Computed values

With MACE-MPA-0 (machine-learned potential), we obtain for rhombohedral PtAu5Zn2 (R-3m, no. 166) (pair in the far arrangement) a pair association energy (negative favors association) of -0.022 eV. Calculations on Ta_Ti (3-fold site) in monoclinic Ti2CoAl (Cm, no. 8) (1 in every 18 substituted) with r2SCAN (remark: doubtful: it includes the strain energy of another functional's geometry) yield an energy of substitution of 0.20 eV.